r2SCAN+D3(BJ)-ATM run on ZnHg2S2Se (space group P3m1), (11-20) surface, 10.4 Å film (remark: doubtful: it includes the strain energy of another functional's geometry) finished: surface energy σ = 0.29 J m⁻²
MACE-MPA-0 (machine-learned potential) run on In3Ni2 (space group P-3m1), (0001) surface, 15.9 Å film finished: surface energy σ = 0.89 J m⁻²
PBE run on rock-salt TiN (space group Fm-3m), (001) surface, 12.7 Å film finished: surface energy σ = 1.20 J m⁻²
LDA run on AlAg (space group P-6m2), (11-20) surface, 8.9 Å film (remark: doubtful: it includes the strain energy of another functional's geometry) finished: surface energy σ = 1.12 J m⁻²
RPBE run on CuO (cupric oxide) (space group P42/mmc), (101) surface, 5.1 Å film (remark: doubtful: it includes the strain energy of another functional's geometry) finished: surface energy σ = 0.66 J m⁻²
PBE run on awaruite (Ni3Fe), (111) surface, 4.0 Å film (remark: doubtful: it includes the strain energy of another functional's geometry) finished: surface energy σ = 1.99 J m⁻²
PET-OMat-S (machine-learned potential) run on ordered W0.5Mo0.5Ge0.5Si1.5 (space group P4mm), (110) surface, 6.8 Å film finished: surface energy σ = 1.85 J m⁻²
PBEsol run on CoAl (cobalt aluminide) (space group P-6m2), (11-20) surface, 6.8 Å film finished: surface energy σ = 2.26 J m⁻²
PBEsol run on wurtzite indium antimonide (space group P63mc), (11-20) surface, 4.7 Å film (remark: doubtful: it includes the strain energy of another functional's geometry) finished: surface energy σ = 0.35 J m⁻²
MEAM (force field) run on face-centered cubic copper, (110) surface, 3.9 Å film finished: surface energy σ = 1.41 J m⁻²; vs experiment: Cu (Fm-3m): mean surface energy = 1.6 J/m² (just below melting point, approximate)
PBE+D3 run on SnInAg (space group Amm2), (010) surface, 8.7 Å film (remark: doubtful: it includes the strain energy of another functional's geometry) finished: surface energy σ = 0.77 J m⁻²
PBEsol run on ordered Mg0.5Zn0.5S0.75Se0.25 (space group P3m1), (11-20) surface, 9.9 Å film finished: surface energy σ = 0.51 J m⁻²
PW91 run on ordered Hf0.4Zr0.2Ti0.4N (space group I4/mmm), (110) surface, 8.8 Å film (remark: doubtful: it includes the strain energy of another functional's geometry) finished: surface energy σ = 1.43 J m⁻²
WC run on NiCo2Si6 (space group I4/mmm), (100) surface, 3.8 Å film (remark: doubtful: it includes the strain energy of another functional's geometry) finished: surface energy σ = 1.84 J m⁻²
LDA run on NiTiSi4 (space group R-3m), (11-20) surface, 5.5 Å film finished: surface energy σ = 1.84 J m⁻²
SevenNet-l3i5 (machine-learned potential) run on beta-Ga2O3 (space group C2/m), (001) surface, 22.6 Å film finished: surface energy σ = 0.99 J m⁻²
PBEsol run on BiSi2NbO8 (space group I-4m2), (100) surface, 6.8 Å film finished: surface energy σ = 0.51 J m⁻²
PET-OMat-S (machine-learned potential) run on SnSi2CGe2 (space group Imm2), (100) surface, 5.4 Å film finished: surface energy σ = 0.64 J m⁻²
vdW-DF-cx run on NiSi2 (nickel disilicide) (space group Fm-3m), (111) surface, 9.3 Å film finished: surface energy σ = 1.40 J m⁻²
PET-OMat-S (machine-learned potential) run on Al4CuPt (space group I422), (100) surface, 9.2 Å film finished: surface energy σ = 1.23 J m⁻²
PET-OMat-S (machine-learned potential) run on ordered Zr0.5Ti0.5Si (space group Pmc21), (010) surface, 5.1 Å film finished: surface energy σ = 2.13 J m⁻²
PBE run on Al4CuIr (space group I422), (100) surface, 9.0 Å film (remark: doubtful: it includes the strain energy of another functional's geometry) finished: surface energy σ = 1.62 J m⁻²
PBEsol run on InCl (space group Cmcm), (100) surface, 4.3 Å film finished: surface energy σ = 0.14 J m⁻²
PBEsol+D3 run on ordered In0.5Ga0.5Sb (space group P3m1), (11-20) surface, 9.1 Å film (remark: doubtful: it includes the strain energy of another functional's geometry) finished: surface energy σ = 0.52 J m⁻²